amorphous zirconium bismuth tellurium oxide (Zr$_{0.4}$Bi$_{0.34}$Te$_{0.26}$O$_{1.83}$)
functional: r²SCAN+rVV10
remark: a learned potential made the glass
electronic dielectric constant: 4.54
static dielectric constant: 22.9

amorphous Te-Ge-Se-S (27 at.% Ge, 27 at.% Se and 10 at.% S, balance Te)
functional: r²SCAN+rVV10
remark: a learned potential made the glass
density: 4.64 g/cm³